crystal  symmetry  case  method  remark  result  observed
ZrFe₄Al₈  I4/mmm  at 5 gigapascals  HISS  -  theoretical band gap 0.00 eV  -
CdAuF₅  P1̄  -  r2SCAN  -  enthalpy of formation -1.73 eV/atom  -
GeBi2Se4  R-3m  +1.6% biaxial strain in the (0001) plane  LDA  -  theoretical band gap 0.00 eV  -
ordered Ba₀.₂₅Ca₀.₇₅Te  Cmmm  -  BLYP  -  mean atomic volume 37.1 Å³ per atom  -
W₂Sn₃S₆Se₄  P3m1  -  MACE-MPA-0 (machine-learned potential)  doubtful: it includes the strain energy of another functional's geometry  enthalpy of formation -0.29 eV/atom  -
KHCl2  R-3m  -  HSE06  -  C33 23.64 GPa; C44 1.35 GPa; isotropic Poisson ratio (VRH) 0.405; polycrystalline longitudinal sound velocity 3.142 km s⁻¹; transverse acoustic velocity v_T in polycrystalline form 1.254 km s⁻¹; θ_D from elastic constants 133.9 K  -
La₂RhNiB₂N₂  P4̄m2  -  r2SCAN  -  bulk modulus B 168 GPa  -
AgAlSe₂  P4̄m2  -  PBEsol  doubtful: it relaxed to a cell whose proportions differ from the given one's by over 8%  total-energy difference E − E(ordered I4̄2d) 32.83 meV atom⁻¹  -
LaInSeTe  R3m  -  PBEsol  -  mean atomic volume 32.7 Å³ per atom  -
NbW₂Mo₈  C2/m  -1.6% biaxial strain parallel to (010)  HSE06  -  mean atomic volume 15.3 Å³ per atom  -
TiOF  P41212  on the lattice of VOF  HSE06  -  magnetic moment 0.33 Bohr magnetons per atom  -
Rb₂SeCl₄Br₂  I4/mmm  -  LDA  -  CBM effective mass 0.52 mₑ  -
keatite (SiO₂)  -  -1.5% uniaxial deformation along [001]  r2SCAN  -  CBM effective mass 0.53 mₑ  SiO2 (amorphous): electron mass = 0.5 m_e (film, tunnelling effective mass, thermally grown thin oxide, Fowler-Nordheim tunnelling)
NaCdPS₄  I4̄  -  evGW0@r2SCAN  -  theoretical band gap 4.77 eV  -
C₈O₄Se₂  Pnnm  -  HSE06+D3  doubtful: it relaxed to a cell whose proportions differ from the given one's by over 8%  theoretical minimum vertical band gap 2.219 eV  -
UBi₂O₆  P3̄m1  +0.5% biaxial strain parallel to (0001)  PBEsol  without LO-TO splitting  highest Γ-point phonon frequency 634 cm-1  -